Mg₂Si₂AsP₃ in C2, No. 5, valence-band holes; r²SCAN + spin-orbit coupling; highest power factor over relaxation time (300 K): 28 ×10¹⁰ W/(m K² s); highest power factor over relaxation time (600 K): 52 ×10¹⁰ W/(m K² s); highest power factor over relaxation time (900 K): 62 ×10¹⁰ W/(m K² s)
Ba₂MgSi₂O₇ in P4̄2₁m, No. 113; DFT (r2SCAN); rms displacement along one axis at 298 K (Ba): 0.085 Å; rms displacement along one axis at 298 K (Mg): 0.079 Å; rms displacement along one axis at 298 K (Si): 0.071 Å; rms displacement along one axis at 298 K (O): 0.094 Å
Lu₃Y₁₃O₂₄ in C2, No. 5; DFT (r2SCAN); strongest infrared line: 367 cm-1; strongest infrared line's intensity: 4045 km/mol; total infrared intensity: 32832 km/mol; highest polar longitudinal frequency: 622 cm-1
Tb₃Cu₃Sb₄ in I4̄3d, No. 220, at 600 kelvin; DFT (r2SCAN); frequency below which heat is carried (50%): 37 cm-1; frequency below which heat is carried (90%): 111 cm-1